{"formula": "Nb3B4", "sg": "Immm", "xc": "rVV10", "remark": "doubtful: it includes the strain energy of another functional's geometry", "energy of formation [eV/atom]": -0.72}